DFT results

compound  symmetry  functional  result  measured
CoZrC  P-62m  r2SCAN  average QTAIM atomic volume of Zr 11.6 Å³; average QTAIM atomic volume of Co 11.2 Å³; average QTAIM atomic volume of C 11.5 Å³  -
D024 Pt3Hf  -  r2SCAN  real part of the dielectric function at 633 nm 17; imaginary part of the dielectric constant at a wavelength of 633 nm 30  -
Sn4Pt3Rh  P2/m  r2SCAN  small-sphere absorption in water over the 400–700 nm range 18 μm²/μm³; small-sphere absorption in water over the 700–1350 nm range 7.2 μm²/μm³  -
CoHfB4  Cmmm  r2SCAN  C44 182 GPa; C55 122 GPa; C66 209 GPa  -
CuAgTl2S2  Ibam  r2SCAN+rVV10  a-axis hole mass mh,a 0.35 m0; hole effective mass along c 1.3 m0; hole effective mass along b 3.8 m0  -
CuNi2Ca4C5  C2/m  r2SCAN  imaginary dielectric function ε2 (interband only) at 3 eV 6.4; imaginary dielectric function ε2 (interband only) at 5 eV 4.3  -
C8H24O12Si8  R-3  r2SCAN+rVV10  average Bader charge of H 0.04 e; average Bader charge of Si 3.26 e; average Bader charge of C -0.83 e; average Bader charge of O -1.70 e  -
GaPd2  Pnma  r2SCAN  real part of the dielectric function at 633 nm -8.7; imaginary part of the dielectric constant at a wavelength of 633 nm 20  -
ilmenite-type SnCdO3  -  r2SCAN  shear modulus μ 49.5 GPa; tensile modulus 134 GPa; Poisson's coefficient ν 0.35; density 7.13 g/cm3; B 147 GPa; elastic anisotropy index Aᵁ 0.87  SnCdO3 (perovskite type, Pnma): density 7.615 g/cm³ (X-ray cell volume); SnCdO3 (phase not stated): bulk modulus 185 GPa
TcK3O3  Cmcm  r2SCAN  hole effective mass along c 14 m0  -
Ti2FeB2  Cmmm  r2SCAN  average Bader charge of Ti 1.45 e; average Bader charge of Fe -0.76 e; average Bader charge of B -1.07 e  -
UCoKSe3  Cmcm  r2SCAN+rVV10  calculated minimum direct band gap 0.69 eV; calculated Eg^SOC 0.56 eV  -